Formula & Symmetry & System & Functional & Remark & Result \\
\hline
amorphous 5:1:6 indium-gallium-zinc oxide & - & Zn atom (bonded to 5 O; 3.64 Å from the defect) at an O vacancy with one H 2.0 Å away (charge -1; as H on metal; the missing O was bonded to 1 In, 1 Ga and 1 Zn; the metals nearest to the vacant site are Zn at 1.6 Å, Ga at 1.7 Å, In at 2.3 Å, Zn at 3.4 Å and In at 3.4 Å) & HSE06 on r2SCAN geometries & such values missed their lab check; a learned potential made the glass; it may ionize in a larger cell; metals trap two of the electrons, and in HSE06 such forms are almost never as stable as charge +1 & quadrupole coupling C_Q of ⁶⁷Zn -24.8 MHz \\
indium zinc oxide (amorphous, 1 In per 3 Zn) & - & In atom (with a share of the trapped electrons; neighbours O at 2.20, 2.28, 2.29, 2.30 and 2.47 Å; nearest metal Zn at 2.68 Å; 2.16 Å from the defect) at an O vacancy holding one H (charge -1; as H on metal; the missing O was bonded to 1 In and 3 Zn; nearest metals Zn at 1.9 Å, Zn at 2.0 Å, Zn at 2.1 Å, In at 2.2 Å and Zn at 3.1 Å) & LAK ΔSCF on r2SCAN geometries & not checked against measurements; a learned potential made the glass; it may ionize in a larger cell; metals trap two of the electrons, and in HSE06 such forms are almost never as stable as charge +1; without the cell's charged background, about 0.2 eV higher per unit of positive charge & core-level In 3d binding-energy shift (relative to its element's mean in the defect-free film) -0.66 eV \\
rock salt ZnO with Zr on 4.17% of the cation sites and compensating vacancies on 4.17% of the cation sites & - & stress-free, one quasi-random Zn44Zr2O48 cell & r2SCAN+rVV10 & - & effective coordination number of Zr 5.6; mean bond length of Zr 2.094 Å; effective coordination number of Zn 5.9; mean bond length of Zn 2.125 Å; effective coordination number of O 5.7; mean bond length of O 2.124 Å \\
Mg diffusion along the coincidence interface of Cu(001) with TiN(001) & - & 13:9 coincidence cell, rotation angle 33.7°, TiN strained by 1.5% and 1.5% & RPBE & the same calculation in r2SCAN missed its lab check; an idealized interface & activation energy including any defect formation (along [110]) 1.15 eV; activation energy including any defect formation (along [-110]) 1.15 eV; activation energy in the easiest direction minus the bulk's -0.40 eV; activation energy in the easiest direction minus the bulk's, plus the segregation energy -1.00 eV \\
the reaction MoCl4* → MoCl3* + Cl* on Mo(321) precovered with 12.6 NH per nm² & - & 1.11 nm² cell & harmonic transition-state theory on optB88-vdW//rev-vdW-DF2 & the same calculation in rev-vdW-DF2 missed its lab check on clean surfaces' barriers; it may split as it lands; may be too fast, as any rise to the separated fragments isn't counted & log10 of the forward rate constant in s⁻¹ (200 °C) 2.2; log10 of the forward rate constant in s⁻¹ (300 °C) 4.1; log10 of the forward rate constant in s⁻¹ (400 °C) 5.3 \\
the gas-phase ligand exchange WCl6 + Al(N(CH3)2)3 → W(N(CH3)2)Cl5 + Al(N(CH3)2)2Cl & - & - & ωB97X-D3(BJ) & - & reaction entropy at 298 K and 1 bar 33.4 J/(mol K); zero-point contribution to the reaction enthalpy 2.2 kJ/mol \\
amorphous In-Ga-Zn oxide (In:Ga:Zn = 2:3:1) & - & 13 O atoms (those within 4 Å of the defect) at an O vacancy (charge 0; the missing O was bonded to 1 In and 2 Ga; nearest metals Ga at 1.6 Å, In at 1.7 Å, Ga at 2.2 Å, Zn at 2.9 Å and In at 3.1 Å) & r²SCAN & not checked against measurements; a learned potential made the glass & mean initial-state O 1s binding-energy shift (relative to the same atoms without the defect) -0.01 eV \\
RuSi & Pm3̄m & relaxed [100] tensile loading at a fixed hydrostatic pressure of 4 GPa, with the pressurized crystal as the stress and strain reference & r²SCAN & past the first instability in r2SCAN & volume change (at 8.8% tensile strain) 4.4 %; volume change (at 10% tensile strain) 4.7 %; volume change (at 10.9% tensile strain) 4.9 %; volume change (at 12.5% tensile strain) 5.1 %; volume change (at 15% tensile strain) 5.2 % \\
cubic Y₂O₃ & Ia3̄ & interstitial Ni diffusion, path: the lowest for long-range travel, charge 0 & r²SCAN & not checked against measurements & migration barrier 1.57 eV; migration volume (positive if pressure raises the barrier) -4.1 Å³; slope of the migration barrier with tensile biaxial strain in the (001) plane (minimum over orientations) -3 meV/%; slope of the migration barrier with tensile biaxial strain in the (001) plane (maximum over orientations) 67 meV/%; slope of the migration barrier with tensile strain under uniaxial stress along [110] (minimum over orientations) -24 meV/%; slope of the migration barrier with tensile strain under uniaxial stress along [110] (maximum over orientations) 64 meV/% \\
amorphous 1:1:2 indium-gallium-zinc oxide & - & O atom (bonded to 1 In and 2 Ga; to 1 In, 2 Ga and 1 Zn without the defect; 1.79 Å from the defect) at interstitial H (charge +1; as a hydroxyl; nearest metals Zn at 2.3 Å, Zn at 2.4 Å, Ga at 2.8 Å, Zn at 3.1 Å and Ga at 3.2 Å) & r²SCAN & not checked against measurements; a learned potential made the glass; without the cell's charged background, about 0.2 eV higher per unit of positive charge; with the core hole its sign may differ & initial-state O 1s binding-energy shift (relative to its element's mean in the defect-free film) -0.06 eV; initial-state O 1s binding-energy shift (relative to the same atom without the defect) -0.26 eV \\
reaction N2H4* → 2 NH2* on Ir(111) precovered with 1.9 hfac per nm² & - & 1.61 nm² cell, hfac: hexafluoroacetylacetonate & harmonic transition-state theory on r2SCAN+rVV10//rev-vdW-DF2 & the same calculation in rev-vdW-DF2 missed its lab check on clean surfaces' barriers; the layer rearranges into a higher form than its reference, and a lower one may exist; the barrier may be too low, as DFT didn't follow the whole path & log10 of the backward rate constant in s⁻¹ (300 °C, per site at unit coverages) -0.1 \\
cleavage by F⁻ in water of the Si–N bond of a corner Si(OH)-NH unit in the silicon nitride cage cluster Si₄(NH)₆ with its remaining corners capped by H & - & 3 additional explicit water molecules, 1 M etchant, associative mechanism & ωB97M-V/C-PCM//B3LYP-D4 & this method missed its lab check & Gibbs energy of the intermediate relative to the separated reactants (adduct, 25 °C) 35.1 kJ/mol; Gibbs energy of the second transition state relative to the separated reactants (Si-N breaks and 2 H transfers, 25 °C) 56.1 kJ/mol \\
polar orthorhombic HfO₂ doped with 3.12% Mg (cation-site basis) with both compensating (1.56%) and uncompensated (1.56%) vacancies on the O sites & - & unstressed, one Hf₃₁MgO₆₂ SQS, uniform polarization inversion, SA-type oxygen displacement across the cation planes, Pbcm structure on the path & PBEsol & not checked against measurements & switching barrier 158.1 meV per formula unit; energy of the reversed state relative to the start, with the dopants left in place 9.3 meV per formula unit; spontaneous polarization (half the charge switched along c) 66.4 μC/cm² \\
(011̄2) GaF₃ at the fivefold site & - & reaction GaH* + F* + SiH4(g) → GaH2* + SiH3F(g) at a top Ga atom (originally bonded to 5 F), A = 2.01 nm² per surface cell & HSE06-D3(BJ)//r2SCAN+rVV10 & not checked against measurements; a state may be metastable & reaction energy of the ligand's uptake 0.21 eV \\
Ta₂N & P3̄m1 & freestanding NW (wire axis ∥ [21̄1̄0], D = 0.81 nm), longitudinal transport at 300 K, one 12-atom Ta₈N₄ unit per period & PBEsol on rescaled r2SCAN geometries & not checked against measurements & ballistic conductance 3.13 G₀; ballistic conductance per cross-sectional area 0.469 ×10¹⁵ S/m²; ratio to the bulk's ballistic conductance per area 0.678; ratio to the bulk's conductivity (at the same constant relaxation time) 0.248; share of the ballistic conductance in the majority spin channel 46 % \\
MgZnO₂ & Pmc2₁ & Pd substituting for Mg, ordered alloy, chemical potentials referenced to the elemental phases & HSE06 & a hybrid suits this metal reservoir poorly; not checked against measurements & formation energy with Fermi level in mid gap 6.42 eV; most stable charge with Fermi level in mid gap 0.00 e; formation energy with Fermi level at valence band top (charge +2) 4.43 eV; formation energy with Fermi level at valence band top (charge +1) 4.81 eV; formation energy with Fermi level at valence band top (charge 0) 6.42 eV; formation energy with Fermi level at valence band top (charge -1) 9.54 eV \\
zinc-blende GeSi & - & Ir substituting for Ge, ordered structure, neutral charge state with 1 unpaired electron, defect concentration 1×10²⁰ cm⁻³ & HSE06 (partly with r2SCAN force constants) + T-matrix and Boltzmann transport & the same calculation in r2SCAN missed its lab check; leaves out scattering by the defect's spin or reorientation; from a small supercell, whose images affect the defect strongly; the real, disordered material conducts heat much less well & lattice thermal conductivity at 200 K 37.3 W/(m K); lattice thermal conductivity at 400 K 25.1 W/(m K); lattice thermal conductivity at 600 K 20.1 W/(m K) \\
gaseous MnF2 & - & name: manganese difluoride & binary-encounter-Bethe (BEB) theory on G0W0 levels//ωB97X-D3(BJ) & not checked against measurements & electron-impact ionization rate coefficient (Maxwellian electrons, kT = 2 eV) 4.2e-17 m³/s; electron-impact ionization rate coefficient (Maxwellian electrons, kT = 3 eV) 5.2e-16 m³/s; electron-impact ionization rate coefficient (Maxwellian electrons, kT = 5 eV) 4.7e-15 m³/s; electron-impact ionization rate coefficient (Maxwellian electrons, kT = 10 eV) 3e-14 m³/s \\
α-AlF3(11-20) & - & reaction AlI2* + F* + SiI4(g) → AlI3* + SiFI3(g) at a top Al atom (originally bonded to 5 F), 1.39 nm² cell & HSE06-D3(BJ)//r2SCAN+rVV10 & not checked against measurements; a state may be metastable & reaction energy of the ligand's uptake 0.63 eV \\
initially bare W(110) after adding 14.2 O per nm² & - & one impact of a neutral 15 eV Ar atom, normal-incidence trajectory aimed 0.1 Å off the highest atom (O), 0.11 Å from O at height 1.2 Å above the top and 1.60 Å from top-level W, slab at 0 K, depths from the highest host atom, positive downward & r2SCAN molecular dynamics & one trajectory, not a mean & kinetic energy of the projectile (at 1.3 fs) 15.01 eV; kinetic energy of the projectile (at 8.9 fs) 14.87 eV; kinetic energy of the projectile (at 16.6 fs) 13.45 eV; kinetic energy of the projectile (at 26.3 fs) 5.80 eV; kinetic energy of the projectile (at 28.1 fs) 4.24 eV; kinetic energy of the projectile (at 67.9 fs) 0.15 eV \\
indium zinc oxide (amorphous, 1 In per 5 Zn) & - & O atom (bonded to 1 In and 3 Zn; 2.69 Å from the defect) at an O vacancy (charge 0; the missing O was bonded to 1 In and 3 Zn; nearest metals Zn at 1.6 Å, Zn at 2.1 Å, Zn at 2.3 Å, In at 2.6 Å and Zn at 3.3 Å) & LAK on r2SCAN geometries & such values missed their lab check; a learned potential made the glass & quadrupole coupling C_Q of ¹⁷O 3.00 MHz \\
cubic ZnS (F-43m) doped with Al on 3.12% of the Zn sites (8.0×10²⁰ cm⁻³) & - & periodic neutral impurities, r2SCAN lattice of the undoped host, spin-orbit coupling neglected & TASK on r2SCAN geometries & not checked against measurements & computed band gap of the undoped host 3.821 eV \\
the reaction CHCCC* → CCCC* + H* on Al/Ru-terminated RuAl(110) & - & - & harmonic transition-state theory on optB88-vdW//rev-vdW-DF2 & the same calculation in rev-vdW-DF2 missed its lab check on barriers & log10 of the forward rate constant in s⁻¹ (200 °C) 7.1; log10 of the forward rate constant in s⁻¹ (300 °C) 8.2; log10 of the forward rate constant in s⁻¹ (400 °C) 9.0; log10 of the backward rate constant in s⁻¹ (300 °C, per site at unit coverages) 7.1 \\
one Ca adatom on free-standing monolayer 1H-MoS₂ with one Mo replaced by Nb & - & adsorption site, 81-atom periodic sheet & r2SCAN+rVV10 & the spin state depends on the k-mesh & highest filled level relative to the vacuum (on the atom's side) -3.27 eV; lowest empty level relative to the vacuum (on the atom's side) -3.13 eV \\
HfO2 & Pca21 & N on O's site next to Sc on Hf's site, charge +1, spin 1/2, on the O site with 3 Hf at a mean 2.10 Å, about C1 symmetry, nucleus: O with 1 N at 1.39 Å, 2 Hf at 2.20 to 2.41 Å and 1 Sc at 2.27 Å, 1.39 Å from the atom with the most spin & r2SCAN on HSE06 geometries & the electron may be partly the host's own; in a test radical the isotropic part was over 25% off the all-electron value & isotropic ¹⁷O hyperfine coupling a -22.6 MHz; axial ¹⁷O hyperfine coupling b (A∥ = a + 2b) -21.7 MHz \\
α-Al₂O₃ & - & interstitial Cu atom, μ_tot(q = 0) = 1 μB, μ_tot(q = -1) = 0 μB, q = 0 in a metastable atomic configuration & r²SCAN & one charge is never the lowest (negative U); one vibration describes it poorly; from an extrapolated curve; such barriers missed their lab check, and real ones can be far lower & classical capture barrier from the configuration-coordinate curves (electron capture at charge 0) 0.05 eV; Marcus capture barrier (electron capture at charge 0) 0.05 eV; Marcus capture barrier (hole capture at charge -1) 1.79 eV \\
wurtzite GaN & P6₃mc & Mg–vacancy complex (Mg_Ga–Vac_Ga), total magnetic moment 1 μB for q = +1 and 0 μB for q = 0 & HISS & from an extrapolated curve; such barriers missed their lab check, and real ones can be far lower & classical capture barrier from the configuration-coordinate curves (hole capture at charge 0) 0.24 eV \\
α-cristobalite SiO2(101) with 4.9 single silanols per nm² & - & reaction O-H* + VOCl3 → O-VCl3(OH)* (addition across a double bond), 1.63 nm² cell & r2SCAN+rVV10 & not checked against measurements; a lower path may exist & activation barrier (from the adsorbed state) 1.02 eV; transition-state energy (relative to the separated reactants) 0.50 eV; reverse barrier 0.66 eV; overall barrier (largest rise from any state to a later one) 1.02 eV \\
aqueous cleavage of the Si-N bond of Si(SiH3)2(NH2)-NHSiH3 (a cluster model of silicon-rich nitride) by water (helped by H3PO4) & - & 3 additional explicit water molecules, 1 M etchant, associative mechanism & ωB97M-V/SMD//B3LYP-D4 & this method missed its lab check & electronic energy of the reactant complex relative to the separated reactants -67.0 kJ/mol; electronic energy of the first intermediate relative to the separated reactants (adduct) -82.5 kJ/mol; electronic energy of the second transition state relative to the separated reactants (H transfer) -66.1 kJ/mol; electronic energy of the second intermediate relative to the separated reactants (adduct) -107.4 kJ/mol; electronic energy of the third transition state relative to the separated reactants (Si-O forms) -73.0 kJ/mol; electronic energy of the third intermediate relative to the separated reactants (adduct) -85.5 kJ/mol \\
CH₂N(ads) → CH₂(ads) + N(ads) on Al/Cu-terminated θ-CuAl₂(101) & - & - & harmonic transition-state theory on rev-vdW-DF2 & this method missed its lab check on barriers; the surface itself rearranges; a lower minimum than the products' lies just after the saddle & log10 of the backward rate constant in s⁻¹ (300 °C, per site at unit coverages) -1.7 \\
h-BN & P6₃/mmc & B vacancy defect, total magnetic moment 2 μB for q = -1 and 1 μB for q = -2 & HSE06 & one vibration describes it poorly; such values missed their lab check & Huang Rhys factor (charge -1, from the geometry of charge -2) 45; effective phonon energy (charge -1, along the -1/-2 configuration coordinate) 28 meV; Huang Rhys factor (charge -2, from the geometry of charge -1) 10; effective phonon energy (charge -2, along the -1/-2 configuration coordinate) 82 meV; emission width at 0 K (hole capture at charge -2) 0.39 eV \\
amorphous MgSiO3 & - & reaction Si-O + HBr → Si-Br + H-O of one molecule with one Si-O bond, at one 1.66 Å bond picked for a low transition state and for a low product, with the attacked Si bonded to 4 O, and the leaving O to 1 Si and 2 Mg at angles of 93° and 115° to the bond & r2SCAN on r2SCAN+rVV10 geometries & the same calculation in r2SCAN+rVV10 missed its lab check on reaction energies; a learned potential made the glass; other bonds change too; the search is unsure in glasses with a metal; the molecule splits at another bond first; the attacked bond doesn't fully break; counted from a lower form of the glass & reaction energy (from the free gas and the empty glass, negative if favourable) 0.85 eV \\